Calculated properties

Crystal	Space group	Method	Formation energy [eV/atom]	experimental value
laurite (ruthenium disulphide)	-	r²SCAN	-0.73	formation enthalpy -48.1 kcal/mol (298 K)
monoclinic Mg4Pt2Ga3	C2/m, #12	MACE-MPA-0 (machine-learned potential)	-0.52	-